Crystal, System, Functional, Remark, log10 k_f(200 °C) in s⁻¹, log10 k_f(300 °C) in s⁻¹, log10 k_f(400 °C) in s⁻¹, "log10(k_rev/s⁻¹) at 300 °C, per site at unit coverages"
Al–ligand bond scission in adsorbed Al(CH₃CH(CH₂)CH₃)3Cl yielding surface-bound Al(CH₃CH(CH₂)CH₃)2Cl and CH₃CH(CH₂)CH₃ fragments on Al/Ru-terminated RuAl(110), -, harmonic transition-state theory on r2SCAN+rVV10//rev-vdW-DF2, "the same calculation in rev-vdW-DF2 missed its lab check on barriers; a lower path, on which other bonds change too, may exist; the slab's lower magnetic state isn't used", 6.2, 7.5, 8.4, -7.1
step HCHO* → CH₂* + O* on hfac-precovered Ir(111) (1.9 hfac/nm²), "1.61 nm² cell, hfac: hexafluoroacetylacetonate", harmonic transition-state theory on optB88-vdW//rev-vdW-DF2, the same calculation in rev-vdW-DF2 missed its lab check on clean surfaces' barriers, 1.4, 3.5, 5.1, 2.3